At the DFT (PBEsol) level, Ba2AgCuAs2 (barium silver copper arsenide) (No. 187) (remark: without LO-TO splitting) shows a top zone-centre optical mode of 194 cm^-1.